Simulation summary

HSE06 hybrid DFT run on ordered Hf0.5Zr0.5O2 (No. 4), point defect La_Zr, alloy with an ordered atomic arrangement (remark: less sure for a partly filled d or f shell; a charge may not be stable; the carriers may be the host's own; the host's gap may be too narrow; not checked against measurements) finished: (+/0) defect level above the top of the valence band = 0.53 eV, (+/0) defect level below the bottom of the conduction band = 5.21 eV
HSE06 hybrid DFT run on Mg-for-Mo substitution in a freestanding 2H-phase MoTe2 monolayer (remark: the defect holds the carrier little better than the perfect sheet does; a charge is only barely stable; such values missed their lab check) finished: (−/2−) defect level above the top of the valence band = 1.48 eV, (−/2−) defect level below the bottom of the conduction band = 0.09 eV, absolute (-1/-2) transition level (vacuum level = 0) = -3.73 eV
DD-r²SCAN run on cubic Y2O3 (Ia-3), vacancy of O next to a vacancy of Y, in its lowest form at each charge (remark: its two charges lie on unlike sites or axes; not checked against measurements) finished: (−/2−) defect level above the top of the valence band = 5.02 eV, pressure coefficient of the (-1/-2) charge transition level with respect to the valence band edge = 18 meV/GPa, pressure derivative of the (-1/-2) level depth below the conduction-band minimum = 12 meV/GPa
HISS run on 4H-SiC (No. 186), V_Si-P_C, at the h site of Si and the k site of C, spin moment 1 μB in charge state 0 and 0 μB in charge state -1 (remark: the same atoms are lower as another defect; the spin is unsure; it has rearranged away from the named sites; one charge would lose its carrier to a band; this method missed its lab check) finished: (0/−) defect level above the top of the valence band = 3.69 eV, (0/−) defect level below the bottom of the conduction band = -0.01 eV
HSE06 hybrid DFT run on ordered InAs0.25P0.75 (No. 215), point defect Ti_i, alloy with an ordered atomic arrangement (remark: a lower state may be missing; less sure for a partly filled d or f shell; this method missed its lab check) finished: (3+/2+) defect level above the top of the valence band = 0.42 eV, (3+/2+) defect level below the bottom of the conduction band = 0.72 eV, (2+/+) defect level above the top of the valence band = 1.06 eV, (2+/+) defect level below the bottom of the conduction band = 0.08 eV
r²SCAN+rVV10 run on Re-for-Mo substitution in a freestanding 2H-phase MoS2 monolayer (remark: the carrier is lower when delocalised; such values missed their lab check) finished: (0/−) defect level above the top of the valence band = 2.11 eV, (0/−) defect level below the bottom of the conduction band = -0.34 eV, absolute (0/-1) transition level (vacuum level = 0) = -4.05 eV
rev-vdW-DF2 run on free-standing pentagonal PdSe2 ML with Ru on one Pd site (remark: such values missed their lab check) finished: (+/0) defect level above the top of the valence band = -0.27 eV, (+/0) defect level below the bottom of the conduction band = 1.66 eV, absolute (+1/0) transition level (vacuum level = 0) = -5.87 eV, (0/−) defect level above the top of the valence band = 0.96 eV, (0/−) defect level below the bottom of the conduction band = 0.43 eV, absolute (0/-1) transition level (vacuum level = 0) = -4.64 eV
r2SCAN meta-GGA run on nitrogen-on-oxygen substitutional defect in amorphous indium-gallium-zinc oxide (In:Ga:Zn molar ratio of 2:1:2), O site, d(Ga–O) = 1.82, 1.85 Å and d(Zn–O) = 1.98 Å in the defect-free cell (remark: a learned potential made the glass; not checked against measurements, and a related check on crystals missed; one site in one model) finished: (+/−) defect level above the top of the valence band = 0.66 eV
r²SCAN with HSE06 band edges run on hexagonal GaN, point defect Pd_Ga (remark: less sure for a partly filled d or f shell; a charge may not be stable; the host's gap may be too narrow) finished: (−/2−) defect level above the top of the valence band = 3.08 eV, (−/2−) defect level below the bottom of the conduction band = 0.14 eV
dielectric-dependent range-separated hybrid r²SCAN run on Se_ads on the S surface of free-standing monolayer 2H-WSSe (Janus) (remark: a charge is only barely stable; such values missed their lab check) finished: (+/0) defect level above the top of the valence band = 0.07 eV, (+/0) defect level below the bottom of the conduction band = 2.69 eV, absolute (+1/0) transition level (vacuum level = 0) = -6.04 eV, (0/−) defect level above the top of the valence band = 2.75 eV, (0/−) defect level below the bottom of the conduction band = 0.02 eV, absolute (0/-1) transition level (vacuum level = 0) = -3.37 eV
r2SCAN meta-GGA run on β-Si3N4 (P63/m), Ta on Si's site, net spin 0 μB at charge +1 and 1 μB at charge 0 (remark: this method missed its lab check) finished: (+/0) defect level above the top of the valence band = 2.52 eV, (+/0) defect level below the bottom of the conduction band = 2.47 eV
G0W0@r²SCAN + r²SCAN relaxation energies run on ordered In0.125Al0.875N (No. 8), point defect Ir_Al, ordered compound, not a random alloy, Wyckoff site 4b, 4 × N at d_avg = 1.90 Å (remark: spin-orbit coupling matters here, and is left out; less sure for a partly filled d or f shell; the host's gap may be too narrow; not converged with the cell's size; not checked against measurements) finished: (2+/+) defect level above the top of the valence band = 1.47 eV